Calculated properties

According to r²SCAN+rVV10, initially bare Al(100), after adsorbing 9.4 N per nm² (1.27 nm² cell) (remark: a rebuilt layer, which a real surface needn't reach) has a Q_Bader (mean) of added N bound to 3 Al of -2.45 e and an average N-Al distance for added N with 3 bonded Al neighbors of 1.818 Å.
According to r²SCAN+rVV10, 4H-SiC(0001), with one H on each top Si atom, after replacing 6.1 H per nm² by Cl (0.98 nm² cell) (remark: on the hexagonally stacked one of this polytype's two terraces) has a Q_Bader (mean) of added Cl bound to 1 Si of -0.77 e and an average Cl-Si distance for added Cl with 1 bonded Si neighbors of 2.056 Å.
According to r²SCAN+rVV10, an initially bare α-MoO₃(010) slab carrying 1.5 adsorbed HBr per nm² (periodic surface cell, 1.29 nm² in area) (remark: the slab may be too thin) has a Q_Bader (mean) of added H bound to 1 Br of 0.17 e and an average H-Br distance for added H with 1 bonded Br neighbors of 1.427 Å.
At the r²SCAN+rVV10 level, a rearranged form of hydroxylated tetragonal SrTiO3(001), SrO-ended, with OH that bridge two Sr and lattice OH, after adsorbing 3.3 HCl per nm² (1.21 nm² cell) (remark: a rebuilt layer, which a real surface needn't reach) shows a Q_Bader (mean) of added Cl bound to 1 Sr of -0.79 e and an average Cl-Sr distance for added Cl with 1 bonded Sr neighbors of 2.894 Å.
At the r²SCAN+rVV10 level, Br-substituted hexagonal La₂O₃(0001), initially bare, with 5.8 O per nm² each swapped for 2 Br (periodic surface cell, 1.20 nm² in area) (remark: a rebuilt layer, which a real surface needn't reach) shows an average Bader effective charge of introduced Br bonded to 4 La, at least one at a height exceeding 0.6 Å above that Br of -0.74 e and an average Br-La bond length for added Br bonded to 4 La (at least one of them more than 0.6 Å above the Br) of 3.213 Å.
At the r²SCAN+rVV10 level, N/NiSi(010) (coverage 7.1 atoms nm⁻², clean starting surface, Pnma cell with b shortest) (periodic surface cell, 1.13 nm² in area) (remark: a rebuilt layer, which a real surface needn't reach; the starting surface has a lower form) shows an avg. Bader charge, added N bonded to 2 Ni and 2 Si of -2.06 e, a mean nitrogen–nickel bond length for newly added nitrogen bonded to 2 nickel and 2 silicon of 2.096 Å and a mean N-Si bond length for added N bonded to 2 Ni and 2 Si of 1.721 Å.
At the r²SCAN+rVV10 level, AlN(101̄0) with one F on each top Al and one H on each top N, after 4.3 N per nm² are each replaced by 3 F (periodic surface cell, 0.93 nm² in area) (remark: a rebuilt layer, which a real surface needn't reach) shows a Q_Bader (mean) of added F bound to 2 Al of -0.92 e and an average F-Al distance for added F with 2 bonded Al neighbors of 1.817 Å.
At the r²SCAN+rVV10 level, O/GaAs(110) with 4.4 O atoms nm⁻² adsorbed on the originally clean surface (periodic surface cell, 1.35 nm² in area) (remark: a rebuilt layer, which a real surface needn't reach) shows an avg. Bader charge, added O bonded to 1 As and 1 Ga of -1.24 e, a mean O-Ga bond length for added O bonded to 1 As and 1 Ga of 1.840 Å and a mean oxygen–arsenic bond length for newly added oxygen bonded to 1 arsenic and 1 gallium of 1.737 Å.
According to r²SCAN+rVV10, hydroxylated (001)-oriented monoclinic ZrO₂ with 7.5 bridging OH nm⁻², plus 1.9 adsorbed HF nm⁻² (periodic surface cell, 1.07 nm² in area) has a Q_Bader (mean) of added H bound to 1 O of 0.61 e and an average H-O distance for added H with 1 bonded O neighbors of 0.964 Å.
At the r²SCAN+rVV10 level, fluorinated anatase TiO2(101), with 5.2 terminal F and 5.2 bridging F per nm², after adsorbing 1.7 HF per nm² (periodic surface cell, 1.16 nm² in area) (remark: a rebuilt layer, which a real surface needn't reach) shows a Q_Bader (mean) of added H bound to 1 O of 0.65 e and an average H-O distance for added H with 1 bonded O neighbors of 0.970 Å.
According to r²SCAN+rVV10, initially bare Au(111), after adsorbing 10.3 F per nm² (0.87 nm² cell) (remark: a rebuilt layer, which a real surface needn't reach) has a Q_Bader (mean) of added F bound to 2 Au of -0.60 e and an average F-Au distance for added F with 2 bonded Au neighbors of 2.194 Å.
According to r²SCAN+rVV10, initially bare Si(100), with buckled dimers (p(2×2)), after adsorbing 10.2 I per nm² (1.18 nm² cell) (remark: a rebuilt layer, which a real surface needn't reach) has a Q_Bader (mean) of added I bound to 1 Si of -0.50 e and an average I-Si distance for added I with 1 bonded Si neighbors of 2.467 Å.
According to r²SCAN+rVV10, H-capped Ge(110) (H:Ge = 1:1 in the top layer) carrying 0.7 adsorbed O per nm² (periodic surface cell, 1.36 nm² in area) has an avg. Bader charge, added O bonded to 1 Ge and 1 H of -1.19 e, a mean oxygen–germanium bond length for newly added oxygen bonded to 1 germanium and 1 hydrogen of 1.804 Å and a mean O-H bond length for added O bonded to 1 Ge and 1 H of 0.964 Å.
According to r²SCAN+rVV10, HCl-adsorbed Cu₂O(111) (surface density 0.8 HCl nm⁻², no preadsorbed species) (periodic surface cell, 1.24 nm² in area) (remark: a rebuilt layer, which a real surface needn't reach; its electronic state is in doubt) has a Q_Bader (mean) of added H bound to 1 O of 0.58 e and an average H-O distance for added H with 1 bonded O neighbors of 0.965 Å.
According to r²SCAN+rVV10, hydroxylated rutile SnO₂(110) with 4.7 terminal and 4.7 bridging OH per nm², after replacement of 2.3 OH per nm² by Br (periodic surface cell, 1.29 nm² in area) (remark: sensitive to the slab's thickness) has a Q_Bader (mean) of added Br bound to 1 Sn of -0.54 e and an average Br-Sn distance for added Br with 1 bonded Sn neighbors of 2.585 Å.
According to r²SCAN+rVV10, initially bare Ta(110), after adsorbing 6.5 Cl per nm² (0.92 nm² cell) has a Q_Bader (mean) of added Cl bound to 3 Ta of -0.70 e and an average Cl-Ta distance for added Cl with 3 bonded Ta neighbors of 2.564 Å.
According to r²SCAN+rVV10, α-quartz SiO2(10-10) with 7.6 vicinal silanols per nm², after adsorbing 6.1 HF per nm² (periodic surface cell, 1.31 nm² in area) has a Q_Bader (mean) of added H bound to 1 O of 0.64 e and an average H-O distance for added H with 1 bonded O neighbors of 0.999 Å.
According to r²SCAN+rVV10, hydroxylated bixbyite Y₂O₃(111) (3.1 bridging OH/nm²) after adsorption of 1.0 HCl/nm² (periodic surface cell, 1.94 nm² in area) (remark: a rebuilt layer, which a real surface needn't reach) has a Q_Bader (mean) of added Cl bound to 3 Y of -0.83 e and an average Cl-Y distance for added Cl with 3 bonded Y neighbors of 2.934 Å.
According to r²SCAN+rVV10, F/Rh(100) with 20.9 F atoms nm⁻² adsorbed on the originally clean surface (periodic surface cell, 1.15 nm² in area) (remark: a rebuilt layer, which a real surface needn't reach; its electronic state is in doubt; r2SCAN+rVV10's magnetism here may be an artefact) has a Q_Bader (mean) of added F bound to 2 Rh of -0.55 e and an average F-Rh distance for added F with 2 bonded Rh neighbors of 2.020 Å.
At the r²SCAN+rVV10 level, ZrN(100), bare before modification, with each of 1.2 N per nm² replaced by 3 Cl (periodic surface cell, 0.84 nm² in area) shows a Q_Bader (mean) of added Cl bound to 1 Zr of -0.71 e and an average Cl-Zr distance for added Cl with 1 bonded Zr neighbors of 2.437 Å.